DFT results

| formula | space group | case | theory | remark | result |
|---|---|---|---|---|---|
| NiSbO<sub>4</sub> | #109 | - | CHGNet 0.3.0 (machine-learned potential) | - | bulk elastic modulus 115 GPa |
| double perovskite Sc<sub>2</sub>MnNiO<sub>6</sub> | - | - | PBEsol+U | not the ground state | maximum site-projected spin moment 2.994 μ_B |
| ordered In<sub>0.25</sub>Al<sub>0.75</sub>N | #160 | - | DFT (r2SCAN) | - | unit cell dimension a 3.191 angstrom; cell parameter along the c axis 31.68 angstrom |
| ScHfPt6 | P4/mmm | neutral Pt vacancy (next to 2 Hf, 8 Pt and 2 Sc), 32-atom cell | DFT (r2SCAN) | - | mean outward NN displacement Δr around the defect -0.042 angstrom; largest host-atom relaxation distance 0.095 angstrom |
| Hf<sub>5</sub>VC<sub>2</sub>N<sub>4</sub> | #156 | neutral C self-interstitial, 48-atom simulation cell | DFT (r2SCAN) | - | DOS within ~0.4 eV of E<sub>F</sub> 0.309 states/eV per atom |
| ordered Hf<sub>0.5</sub>ZrTi<sub>0.5</sub>N(010) | #38 | 15.2 Å slab | MACE-MPA-0 (machine-learned potential) | - | surface energy 1.9 J/m2 |
| ordered CdS<sub>0.625</sub>Te<sub>0.375</sub> | #8 | neutral S vacancy defect (site 4 of 5), 32 atoms per supercell, pure elements as reference | DFT (PBEsol) | - | formation energy 2.7 eV |
| ordered Mg<sub>0.125</sub>Cd<sub>0.5</sub>Zn<sub>0.375</sub>O | #156 | neutral Zn vacancy defect (site 1 of 3), 48-atom simulation cell | DFT (PBEsol) | doubtful: the moment doesn't fit the electron count, so bands are partly filled on this k-mesh | computed electronic gap between occupied and empty levels 0.000 eV |